First-principles data

Compound	System	Functional	Mean Bader charge on Nb atoms [e]	Mean Bader charge on Hf atoms [e]	Mean Bader charge on Sr atoms [e]	Mean Bader charge on O atoms [e]
HfO2:(Sr,Nb) in the polar Pca2₁ phase, on 6.25% and 12.5% of cation sites respectively	fully relaxed, single Hf26Nb4Sr2O64 SQS	r2SCAN+rVV10	2.87	2.73	1.59	-1.34